Calculated properties

[DFT-r2SCAN] AuInS2 in P42/m, -0.5% biaxial strain in the (001) plane (remark: doubtful: it relaxed to a cell whose proportions differ from the given one's by over 8%): electron effective mass m* = 0.94 m_e
[DFT-PBEsol] Cs2ScAlF4Cl4 in I4/mmm: harmonic average of the effective mass of holes over crystal directions = 1.387 m_e